* NbSiC2 [Pm]: SCAN (remark: doubtful: it includes the strain energy of another functional's geometry) E_f 0.00 eV per atom
* SiWO5 [I4mm, No. 107]: vdW-DF-cx E_f -2.25 eV per atom
* Al3N2P [P3m1, No. 156]: PET-OMat-S (machine-learned potential) E_f -0.92 eV per atom
* Ge3SiO8 [C2/m, No. 12]: GGA-PBE E_f -1.85 eV per atom
* Ga3BAs3Sb [Cm, No. 8]: PBE+D3(BJ) E_f -0.01 eV per atom
* magnesium cadmium zinc sulfide (MgCdZn2S4) [Pm, No. 6]: PET-OMAD-S+D3(BJ) (machine-learned potential) E_f -0.95 eV per atom
* CuZn2CdO4 [Pm]: GGA-PBE (remark: doubtful: the cell isn't fully relaxed) E_f -1.02 eV per atom
* antiperovskite Mn3AlN: optB88-vdW (remark: doubtful: it includes the strain energy of another functional's geometry) E_f -0.45 eV per atom
* BaSrHfZrO6 [F-43m, No. 216]: GGA-PBE E_f -3.28 eV per atom
* indium gallium nitride (In5GaN6) [P31m, No. 157]: r2SCAN meta-GGA E_f -0.18 eV per atom
* hafnium titanium oxide (HfTi3O8) [Immm, No. 71]: GGA-PBE (remark: doubtful: it includes the strain energy of another functional's geometry) E_f -3.14 eV per atom
* FeCoNi6 intermetallic [P4/mmm, No. 123]: GGA-PBEsol E_f -0.03 eV per atom
* YAlPAs [R3m, No. 160]: SCAN E_f -0.85 eV per atom
* Pd4GeSi [Pmmn, No. 59]: WC (remark: doubtful: it includes the strain energy of another functional's geometry) E_f -0.47 eV per atom
* magnesium cadmium zinc sulfide (MgCd2ZnS4) [I-4, No. 82]: GGA-PBE E_f -0.87 eV per atom
* aluminum gallium nitride (AlGa2N3) [Imm2, No. 44]: MACE-MPA-0+D3(BJ) (machine-learned potential) E_f -0.93 eV per atom